Computed values

compound  symmetry  functional  result
As4Hf7  C2/m, monoclinic  r²SCAN  elastic stiffness C46 9.4 GPa
AgAuY3  Cmcm, orthorhombic  r²SCAN  elastic stiffness C11 113 GPa; elastic stiffness C12 48.3 GPa; elastic stiffness C13 46.2 GPa; elastic stiffness C22 103 GPa; elastic stiffness C23 48.6 GPa; elastic stiffness C33 113 GPa
Rh8Zn  I4/mmm  r²SCAN  elastic stiffness C11 415 GPa; elastic stiffness C12 134 GPa; elastic stiffness C13 183 GPa; elastic stiffness C33 374 GPa; elastic stiffness C44 147 GPa; elastic stiffness C66 86.1 GPa
BiCaIO2  Cmcm, orthorhombic  r²SCAN  elastic stiffness C44 14.3 GPa; elastic stiffness C55 28.0 GPa; elastic stiffness C66 9.2 GPa
C2MnO6Zn  R-3, rhombohedral  r²SCAN+U  elastic stiffness C15 -5.4 GPa
Cr2TaW  Fm-3m, cubic  r²SCAN  elastic stiffness C11 480 GPa; elastic stiffness C12 160 GPa; elastic stiffness C44 84.0 GPa
Ag4PdPt4  I4/mmm, tetragonal  r²SCAN  elastic stiffness C11 251 GPa; elastic stiffness C12 106 GPa; elastic stiffness C13 146 GPa; elastic stiffness C33 215 GPa; elastic stiffness C44 73.0 GPa; elastic stiffness C66 26.1 GPa
CaPd5Sn  P4/mmm, tetragonal  r²SCAN  elastic stiffness C11 143 GPa; elastic stiffness C12 99.6 GPa; elastic stiffness C13 106 GPa; elastic stiffness C33 150 GPa; elastic stiffness C44 52.3 GPa; elastic stiffness C66 50.1 GPa
CuEu2O14S2Te2  P-1, triclinic  r²SCAN  elastic stiffness C45 7.0 GPa; elastic stiffness C46 -6.0 GPa; elastic stiffness C56 0.3 GPa
AlNNbTi  P-6m2, hexagonal  r²SCAN  elastic stiffness C11 316 GPa; elastic stiffness C12 121 GPa; elastic stiffness C13 111 GPa; elastic stiffness C33 336 GPa; elastic stiffness C44 139 GPa
AgInZrS4  Imma  r²SCAN  elastic stiffness C11 122 GPa; elastic stiffness C12 42.0 GPa; elastic stiffness C13 57.0 GPa; elastic stiffness C22 109 GPa; elastic stiffness C23 64.9 GPa; elastic stiffness C33 88.4 GPa
Au3Ba4Pd  Pmm2, orthorhombic  r²SCAN  elastic stiffness C11 52.6 GPa; elastic stiffness C12 29.0 GPa; elastic stiffness C13 21.4 GPa; elastic stiffness C22 48.8 GPa; elastic stiffness C23 26.4 GPa; elastic stiffness C33 46.7 GPa